Compound, Functional, Valence band offset Ev(HfO2) − Ev(BiNbO4) [eV], Conduction band offset Ec(HfO2) − Ec(BiNbO4) [eV]
film of HfO2(011) [Pbca] on BiNbO4(010), r2SCAN+rVV10 with HSE06 band edges, -0.502, 1.37